Within PBEsol, NbTaCN (Pmn2₁, No. 31) (remark: doubtful: it includes the strain energy of another functional's geometry) is found to have a relative energy taking the Cm atomic ordering with 75% unlike-species pairs as zero of -0.102 meV/atom.